Simulation summary

| Compound | Symmetry | Case | Method | Remark | Result |
|---|---|---|---|---|---|
| As4 Ga7 Sb3 | P1 | Sn incorporated on the Sb sublattice (SnSb) (site 1 of 3), 1 in every 6 substituted | PET-MAD-S 1.6 (machine-learned potential) | - | substitution energy 0.9 eV |
| CaGeO$_{3}$ perovskite | Pnma | S incorporated on the O sublattice (SO) (4-fold site), 1 in every 24 substituted | MACE-MPA-0 (machine-learned potential) | - | substitution energy 4.4 eV |
| S1 Se1 W1 | Pnma | neutral W monovacancy (VW), relative to the pure elements, supercell of 24 atoms | vdW-DF2 | doubtful: it includes the strain energy of another functional's geometry | formation energy 3.7 eV |
| Ba-In-Sn compound Ba$_{3}$In$_{2}$Sn$_{3}$ | Cmcm | Cd incorporated on the Sn sublattice (CdSn) (9-fold site), with 8.33% cadmium | r2SCAN | - | density of states within about 0.4 eV of the Fermi level 0.366 states/eV per atom |